First-principles data

crystal, case, theory, mean length of its Mg-F bonds to the surface (before the kick) [Å], Bader charge of the kicked Mg (before the kick) [e], mean Bader charge of the F bonded to it (before the kick) [e]
MgO(100) after 11.4 per nm² O-to-2 F replacements on the bare surface, "recoil ejection of Mg from the surface, Mg knocked outward at 0° to the surface normal, starting 0.45 Å below the highest atom, 5 Mg-F bonds to the substrate, 1.41 nm² supercell at 0 K", DFT (r2SCAN), 1.94, 1.71, -0.87